Within DFT (r2SCAN), the (10-10) surface of Zn4Ta2O9 [P-3c1] (ending in Zn2O2 over O) is found to have a mean in-plane tensile surface stress of -0.4 N/m.
The (010) surface of SrCa2Ag [Cmcm] (ending in Sr over 2 Ca) was studied in DFT (r2SCAN), where its specific surface energy equals 0.4 J m⁻².